As2 Ga2 In3 Sb3(100) surface in I-4m2, #119, slab thickness = 8.7 Å
functional: r2SCAN+rVV10
surface formation energy: 0.60 J/m^2

arsenopyrite-type iridium pernitride(010) surface, slab thickness = 7.3 Å
functional: GGA-PBEsol
surface formation energy: 2.57 J/m^2

Co4 Fe5(100) surface in I4/mmm, #139, slab thickness = 8.4 Å
functional: GGA-PBEsol
surface formation energy: 2.93 J/m^2

CaZnOS (calcium zinc oxysulfide) in P63mc, #186, (11-20)-oriented surface, slab thickness = 9.3 Å
functional: r2SCAN+D3(BJ)-ATM
remark: doubtful: it includes the strain energy of another functional's geometry
surface formation energy: 0.95 J/m^2

Cd2HgZn2S5 in Cm, (010) surface, 4.0 Å film
functional: HSE
surface formation energy: 0.28 J/m^2

Ag3 Sc1 Zn2(10-10) surface in P63/mmc, #194, slab thickness = 11.6 Å
functional: SevenNet-0 (machine-learned potential)
surface formation energy: 1.04 J/m^2

La1 Ni2 Zn5(010) surface in Immm, #71, slab thickness = 7.2 Å
functional: r2SCAN+rVV10
surface formation energy: 1.48 J/m^2

Ag1 Pd4(110) surface in Immm, #71, slab thickness = 9.0 Å
functional: HISS
remark: doubtful: it includes the strain energy of another functional's geometry
surface formation energy: 1.18 J/m^2